orthorhombic NiRuVSi3 (Pmm2) | MACE-MPA-0 (machine-learned potential) | B0 149 GPa
tetragonal ordered AlAs0.8Sb0.2 (I-4) | DFT (r2SCAN) | B0 71 GPa
orthorhombic Ni3Co3NbTa (Amm2) | PET-OMat-S (machine-learned potential) | B0 224 GPa
orthorhombic NiW5 (Cmmm) | SevenNet-l3i5 (machine-learned potential) | B0 268 GPa
cubic Pt2Nb (Fd-3m), in the unit cell of NbNi2 | PET-OMat-S (machine-learned potential) | B0 743 GPa
rhombohedral Pd4FeSi2 (R-3m) | PET-OMat-S (machine-learned potential) | B0 152 GPa
orthorhombic ZnNi2Sc2 (Immm) | PET-OMat-S (machine-learned potential) | B0 104 GPa
tetragonal PdPt5Ti4 (P4/mmm) | PET-MAD-S 1.6 (machine-learned potential) | B0 178 GPa